Calculated properties

| formula | symmetry | functional | result |
|---|---|---|---|
| Ca4PI5 | C2/m | r2SCAN+rVV10 | C46 -1.2 GPa |
| Co1 Ni1 O3 | P-1 | r2SCAN+U | C24 4.7 GPa; C25 -0.9 GPa; C26 1.7 GPa; C34 0.3 GPa; C35 -2.6 GPa; C36 -1.2 GPa |